LAK on r2SCAN geometries run on reduced-density amorphous InGaZnO4 (ρ = 4.75 g cm⁻³), O atom (bonded to 1 Ga and 2 Zn; 3.58 Å from the defect) at an O vacancy holding one H (charge -1; as H on metal; the missing O was bonded to 2 In and 1 Ga; nearest metals Ga at 1.7 Å, In at 2.6 Å, Ga at 3.2 Å, Zn at 3.3 Å and In at 3.5 Å) (remark: such values missed their lab check; a learned potential made the glass; it may ionize in a larger cell; metals trap two of the electrons, and in HSE06 such forms are almost never as stable as charge +1) finished: NQCC C_Q for ¹⁷O = 3.62 MHz
HISS run on alpha-quartz SiO2 (space group P3221), Ir on Si's site, net spin 2 μB at charge -1 and 1 μB at charge -2 (remark: such values missed their lab check) finished: lattice relaxation energy in charge state -1, starting from the relaxed structure of charge state -2 = 1.16 eV, Huang–Rhys factor in charge state -1, starting from the geometry of charge state -2 = 34, 1D effective phonon energy ħΩ, charge -1, -1/-2 CCD = 26 meV, lattice relaxation energy in charge state -2, starting from the relaxed structure of charge state -1 = 1.24 eV, Huang–Rhys factor in charge state -2, starting from the geometry of charge state -1 = 35, 1D effective phonon energy ħΩ, charge -2, -1/-2 CCD = 28 meV
ωB97M-V//r2SCAN+rVV10 with a CCSD(T) cluster correction run on H/Si(001)-(2×1) with ε∥ = +1.5%, reaction SiH2(g) + H* → SiH3* (insertion in a surface bond) at a surface Si atom, A = 2.44 nm² per surface cell (remark: not checked against measurements; a structure isn't fully relaxed) finished: reaction energy from separated reactants to product = -2.74 eV
optB88-vdW//rev-vdW-DF2 run on further Cl atom added to Ru(0001) with an existing Cl coverage of 6.9 atoms nm⁻², in-plane cell area 1.02 nm² (remark: the same calculation in rev-vdW-DF2 missed its lab check on clean surfaces) finished: adsorption energy E_ads (negative = bound) = -2.83 eV, adsorption energy difference from the bare surface (positive if weaker) = 1.11 eV